Simulation summary

| Crystal | Symmetry | System | Theory | Theoretical Eg [eV] |
|---|---|---|---|---|
| orthorhombic AlNiIrCu | Pmmm | - | PBEsol+DMFT | 0.0 |
| C5H4As2O3Se2 | P-1 | at 2 GPa | evGW0@PBEsol | 2.8 |